Calculated properties

Crystal & Case & Method & Remark & Result \\
\hline
Si(111), with one H on each top Si atom & etch step (*Si)Si(OH)3 → *Si(OH) + Si(OH)2(g) (Si(OH)2 leaving), 1.15 nm² cell & r2SCAN+rVV10 & its k-points omit Γ, so the gap may be too wide; the saddle covers only part of the step & theoretical E$_{gap}$ (thin slab, incl. surface states, TS) 1.42 eV \\
amorphous Si$_{3}$N$_{4}$ surface terminated with 4.3 NH$_{2}$ and 4.3 NH per nm² & etch step (*N)3Si(NH2) + H2O(g) → (*N)2Si(NH2)(OH) + *NH (H2O breaking the Si-N back bond), four-coordinate Si site, Si-N = 1.72/1.75/1.77/1.77 Å in the initial state, 1.77 Å bond dissociates, 1.16 nm² periodic cell & HSE06-D3(BJ)//r2SCAN+rVV10 & its edge-sharing tetrahedra may be unusually reactive; one patch of a glass that a learned potential made; one site of one small amorphous model; the surface is metastable, as it has a lower form & theoretical thin-slab band gap including surface states with the products adsorbed 4.56 eV \\
a-SiO$_{2}$ surface at a coverage of 4.1 F nm⁻² & etch step (*O)2SiF2 + FNO(g) → (*O)SiF3 + *ONO (FNO breaking the Si-O back bond), attack on the 1.61 Å bond of the Si with pre-reaction bonds to F (1.56, 1.58 Å) and O (1.60, 1.61 Å), in a cell of 1.45 nm² & HSE06-D3(BJ)//r2SCAN+rVV10 & one edge is a state of the slab's back; one patch of a glass that a learned potential made; one site of one small amorphous model; the surface is metastable, as it has a lower form & theoretical gap between the highest occupied and lowest unoccupied levels of the thin slab before reaction, including surface states 7.63 eV; highest occupied level of the slab relative to the vacuum level before reaction -9.82 eV; vacuum-aligned LUMO level of the starting slab -2.19 eV; theoretical thin-slab band gap including surface states with the products adsorbed 4.89 eV \\
otherwise clean Si(001)-2×1, with its top layer of Ge & reaction CH(CH3)2* → H* + C3H6(g) (β-hydride elimination; the group's β H atom goes to a surface Ge atom that is two bonds from its site) at the two atoms of one dimer (Ge-CH(CH3)2 and Ge-H), 2.36 nm² supercell & HSE06-D3(BJ)//r2SCAN+rVV10 & a state with two lone dangling bonds may have a lower, spin-polarized form; its k-points omit Γ, so the gap may be too wide & theoretical E$_{gap}$ (thin slab, incl. surface states, after reaction, any gas product removed) 1.15 eV; slab HOMO energy vs. vacuum after reaction (any gas-phase product removed) -5.34 eV; lowest unoccupied energy level of the product slab with respect to vacuum, without any gaseous by-product -4.19 eV \\